Calculated properties

HSE06 predicts that RbCrS₂ (space group R3m) (biaxial ε∥ = -1%, (10-10) plane) has a unit-cell edge length c of 22.09 Å, a D_calc of 3.926 g cm⁻³, a mean nearest-neighbour (NN) spacing of 2.634 Å, a smallest first-neighbour distance of sulfur of 2.446 Å, a maximum distance from S to its first-shell neighbors of 2.463 Å and a strain perpendicular to the (10-10) plane of 0.575 %.